Simulation summary

RuCu8 (I4/mmm), at 9 GPa by HSE06 → density of states within about 0.2 eV of the Fermi energy 0.380 states/eV per atom
monoclinic PbMgZn$_{2}$Se$_{2}$Te$_{2}$ (Cm, #8) by PBEsol → polycrystalline shear wave velocity 1.683 km/s, elastic-constant Debye temperature T$_{D}$ 188.6 K
Si2CSn (Fmm2), +3.6% biaxial strain in the (001) plane, other dimensions held by HSE06 → computed band gap 0.29 eV
trigonal In$_{3}$GaAl$_{2}$N$_{6}$ (P3m1, #156) by HSE06 (remark: without LO-TO splitting) → highest phonon wavenumber at q = 0 (without LO–TO splitting) 814 cm-1
cubic Ba$_{2}$ZnSeO$_{6}$ (Fm-3m, #225), -1.2% biaxial strain in the (001) plane by HSE06 → cell volume per atom 12.5 Å3/atom
monoclinic Ba$_{4}$Cd$_{2}$BiAs$_{3}$ (Cm, #8) by PBEsol → enthalpy of formation -0.92 eV atom⁻¹
tetragonal WIr$_{2}$Ga (P4/mmm, #123) by HSE06 → density of states within about 0.2 eV of the Fermi energy 0.249 states/eV per atom, mean magnitude of the group velocity on the Fermi surface 8.726 10⁵ m/s
trigonal ZrV$_{2}$S$_{4}$Se$_{2}$ (P-3m1, #164), -2.25% biaxial strain in the (0001) plane by r²SCAN+rVV10 → cell volume per atom 19.8 Å3/atom
trigonal KPtO$_{6}$I (P312, #149), -0.75% biaxial strain in the (11-20) plane by r2SCAN → softest optical mode frequency at q = 0 (negative if unstable) 110.6 cm-1, orientationally averaged electronic relative permittivity ε$_{r}$,∞ 3.804, long-wavelength index of refraction (isotropic average) 1.950
SrO2 (Cmcm), -2% uniaxial strain along [100] by r2SCAN → total (electronic + ionic) dielectric constant 6.5
hexagonal Na$_{2}$LiP (P6$_{3}$/mmc, #194) by LDA (VWN) → average electron effective mass 0.14 mₑ
cubic VO$_{2}$ (vanadium dioxide) (Fm-3m, #225) by LDA+U → magnetization M 0.34 μB/atom